Simulation summary

crystal	space group	case	method	remark	result
hexagonal In3NiPt2La3 (10-10) surface	P-62m	6.6 Å thick film	r2SCAN meta-GGA	-	density of states within about 0.2 eV of the Fermi energy 0.754 states/eV per atom
Zr2Co2Sn	-	(100) film, about 11 Å thick (on the ordered crystal's own axes), with Fe for the outermost Co	r2SCAN meta-GGA	-	density of states within about 0.2 eV of the Fermi energy 0.611 states/eV per atom; spin polarisation of the electronic states near the Fermi level 16.28 %; maximum local spin moment 2.871 Bohr magnetons
MoW9Ta2	-	(10-10) film, thickness ≈ 8 Å, indexed as {211} in the underlying cubic cell, Re substituted for the outermost W	r2SCAN meta-GGA	-	density of states within about 0.2 eV of the Fermi energy 0.786 states/eV per atom
tetragonal Co2LaB2 (100) surface	I4/mmm	7.1 Å thick film	r2SCAN meta-GGA	-	density of states within about 0.2 eV of the Fermi energy 0.738 states/eV per atom
orthorhombic Ti2BN (001) surface	Cmcm	9.0 Å thick film	r2SCAN meta-GGA	-	density of states within about 0.2 eV of the Fermi energy 0.418 states/eV per atom
hexagonal SnNiLa3 (10-10) surface	P6_3/mmc	12.8 Å thick film	DFT (PBEsol)	-	density of states within about 0.2 eV of the Fermi energy 1.081 states/eV per atom
purple plague (gold dialuminide)	-	(311) facet, 5.4 Å thick film	vdW-DF2	doubtful	density of states within about 0.2 eV of the Fermi energy 0.474 states/eV per atom
tetragonal Au3Mn (100) surface	I4/mmm	6.0 Å thick film	DFT (PBEsol)	-	density of states within about 0.2 eV of the Fermi energy 0.480 states/eV per atom; maximum local spin moment 4.231 Bohr magnetons